Computed values

Formula & Case & Functional & Remark & Molecular adsorption energy, E(surface + molecule) − E(surface) − E(molecule) [eV] \\
\hline
clean Ru(0001) & tetrakis(dimethylamido)hafnium adsorbed on a full inhibitor layer of diethyl sulfide (bound by Et2S → C2H5S* + C2H5*; 2.5 per nm²), 1.57 nm² cell & r²SCAN+rVV10 & not checked against measurements & -0.89 \\